Simulation summary

TiTaCu2 in P2/m, monoclinic by HISS -> computed E_g 0.0 eV